First-principles data

r²SCAN run on BaMgS2 (space group P212121) finished: volume per atom = 28.6 Å^3/atom